Computed values

We ran r²SCAN+rVV10 on the band of the antisymmetric deformation of CH3 bonded to N (mixed with the umbrella of CH3 bonded to N; the higher in wavenumber of 2 such; 2 modes per cell) at the reacting site before the step NMe2* → MeN=CH2* + H* (earlier: NMe2 is adsorbed alone) on uncovered (0001) face of ruthenium (computational cell 1.0 nm² in area) (remark: such values missed their lab check in r2SCAN+rVV10) and found that its lowest harmonic normal-mode frequency within the band is 1472 cm^-1 and its ν̃_harm of the band's highest-wavenumber component is 1491 cm^-1. We ran PBEsol on O-vacancy hopping along the (-101) twin boundary in monoclinic HfO2 (charge 0) (remark: the same calculation in r2SCAN missed its lab check; not relaxed in its magnetic state) and found that its migration activation energy Ea,m parallel to [010] is 2.08 eV, its minimum migration barrier over directions, relative to the bulk value is -0.31 eV and its migration barrier in the easiest direction minus the bulk's, plus the segregation energy is -0.47 eV. We ran DD-r²SCAN on Sc on Si's site next to a vacancy of Si in 4H-SiC (space group P63mc) (on the hexagonal site of Si and the quasi-cubic site of Si, net spin 2 μB at charge -1 and 3 μB at charge -2, in a metastable form at charge -1) (remark: the same atoms are lower as another defect; may be a broken-symmetry spin state; the spin is unsure; the pair isn't bound at some charges; such barriers missed their lab check, and real ones can be far lower) and found that its classical activation energy for electron capture at charge -1, from the CC diagram is 2.08 eV and its Marcus electron-capture barrier, q = -1 is 2.03 eV. When a C-on-Al substitution in alpha-Al2O3 (space group R-3c, no. 167) (total spin moment of 2 μB in the +3 charge state and 1 μB in the +2 charge state) is calculated with DD-r²SCAN, the trap level Et − Ev (3+/2+) is 1.31 eV and the trap depth Ec − Et (3+/2+) is 8.84 eV. When the gas-phase ion-pair formation e⁻ + ZrCl(NMe2) → ZrCl⁻ + NMe2⁺ (rearranged) + e⁻ is calculated with B2GP-PLYP-D3(BJ)//ωB97X-D3(BJ) (remark: not checked against measurements; a ground state's spin is unsure; spin-contaminated), the 0 K thermochemical threshold energy is 8.84 eV. When a wurtzite Al0.67Sc0.33N (0001) film on a Pt(111) bottom contact and under a W(110) top contact, electrodes shorted (8 cation planes thick, ordered alloy with zigzag chains of the rarer cation, fcc Pt and bcc W strained to fit the film, abrupt single-domain model, polarized toward the top interface) is calculated with r²SCAN+rVV10 (remark: not checked against measurements; an electrode reconstructed), the out-of-plane polarization ratio P_mid-film/P_bulk is 98 %. When the gas-phase ligand exchange MoF6 + In(CH3)3 → Mo(CH3)F5 + In(CH3)2F is calculated with PW6B95-D3(BJ)//ωB97X-D3(BJ) (remark: not checked against measurements), the heat of reaction ΔH at 298 K is -3.1 kJ mol⁻¹. When the first intermediate in the aqueous cleavage of the Si-O bond of Si(OH)3-OH by HF2⁻ (4 further explicit waters, etchant at 1 mol/L, associative path; at this point: adduct) is calculated with ωB97M-V/SMD//B3LYP-D4, the Wiberg bond index of the Si–O bond to the leaving group is 0.70, the IAO atomic charge at the Si centre is 1.91 e, the IAO charge on the leaving O is -0.93 e and the WBI(Si–F, new bond) is 0.47.